Crystal; Case; Method; Remark; Mean length of the stretching bonds [Å]; Cartesian force constant between the bond's two atoms (along the bond) [eV/Å²]; Share of the named motion in the band [%]
low-cristobalite SiO2(101) (single-silanol coverage: 4.9 nm⁻²); band of the Ta-O stretch of OH bonded to Hf and Ta (one mode per cell) at the reacting site after the step Ta-O-H* + HfCl4 → Ta-O-HfCl3* + HCl (earlier: TaCl5 binds at O-H and loses Cl as HCl, then H2O replaces the grafted group's Cl with OH, releasing HCl (four times)), computational cell 1.6 nm² in area; r2SCAN+rVV10; the product may have lower forms; 2.086; 8.0; 60